We ran DFT (r2SCAN) on ZrSiSe (P4/nmm) and found that its mean interband ε″ (800–2500 nm) is 22.
We ran DFT (r2SCAN) on ZnSi₂₃ (Pm-3n) and found that its modulus of elasticity in shear is 50.9 GPa, its elastic modulus is 127 GPa, its Poisson coefficient is 0.24, its crystallographic density Dx is 2.23 g/cm³, its bulk modulus of elasticity is 82.2 GPa and its universal anisotropy factor AU is 0.01.
We ran r2SCAN+U on VOF2 (C2) and found that its elastic stiffness constant C11 is 135 GPa, its elastic stiffness constant C12 is -40.4 GPa, its elastic stiffness constant C13 is 5.4 GPa, its elastic stiffness constant C22 is 77.6 GPa, its elastic stiffness constant C23 is 29.3 GPa and its elastic stiffness constant C33 is 134 GPa.
When CrO₅P (P4/n) is calculated with r2SCAN+U+rVV10, the DOS effective mass md* of the conduction band is 3.6 m0, the effective density of states in the conduction band at 300 K is 1.7e+20 cm^-3, the energy distance to the next-lowest conduction band with the same spin orientation is 0.00 eV, the separation between the spin-up and spin-down conduction band minima is 0.85 eV, the hole effective mass is 6.9 m0 and the hole DOS mass mdh is 16 m0.
When PbTlLiCl₄ (P2₁/m) is calculated with r2SCAN+rVV10, the Tl 6s electron count per atom (filled states) is 2.0, the thallium 6s band centre (filled states only, valence band top at zero) is -2.80 eV, the Tl 6p electron count per atom (filled states) is 0.7, the Pb 6s electron count per atom (filled states) is 2.0, the lead 6s band centre (filled states only, valence band top at zero) is -5.84 eV and the Pb 6p electron count per atom (filled states) is 1.2.
We ran DFT (r2SCAN) on Ag₄PtSc₅ (P4/mmm) and found that its width of the hyperbolic region is 0.00 eV and its mean interband ε″ (800–2500 nm) is 15.
When In₄Ag₂Y₃ (C2/m) is calculated with DFT (r2SCAN), the elastic stiffness constant C46 is -1.7 GPa.
When HgO₂ (C2/m) is calculated with r2SCAN+rVV10, the DOS effective mass md* of the conduction band is 1.0 m0, the effective density of states in the conduction band at 300 K is 2.6e+19 cm^-3, the energy separation between the two lowest conduction bands is 3.04 eV, the hole effective mass is 1.0 m0, the hole DOS mass mdh is 2.6 m0 and the 300 K effective density of valence-band states NV is 1e+20 cm^-3.
When ZnSrSbBr (R-3m) is calculated with r2SCAN with spin–orbit coupling, the valence-band spin-splitting energy is 0.00 meV, the spin-splitting parameter α of the valence band is 0.00 eV Å, the conduction-band spin splitting is 0.00 meV and the spin-splitting coefficient α for conduction electrons is 0.00 eV Å.
When CuHfSi (P4/nmm) is calculated with DFT (r2SCAN), the L* value is 73, the redness (a*) is -1, the b* value is 0.00 and the C* (CIELAB color) is 1.
When Ga₂MgAs₂ (R-3m) is calculated with DFT (r2SCAN), the bulk modulus B0 is 66 GPa.
We ran DFT (r2SCAN) on HfPdGe (P21/m) and found that its mean atomic volume is 16.8 Å3/atom.